DFT results

4H-SiC, substitutional vanadium on the Si site, 4H polytype, quasi-cubic (k) Si site, charge +1, no free-carrier scattering, 1e20 defects/cm³, averaged over directions by HSE06 (partly with r2SCAN force constants) + T-matrix and Boltzmann transport (remark: the same calculation in r2SCAN missed its lab check on dopants that give free carriers; the defect's scattering is probably a little low; from a small supercell, whose images affect the defect strongly) -> κ$_{L}$ (300 K, boundary MFP 20 nm) 26.8 W/mK, κ$_{L}$ (300 K, boundary MFP 100 nm) 61.0 W/mK, κ$_{L}$ (300 K, boundary MFP 1000 nm) 127 W/mK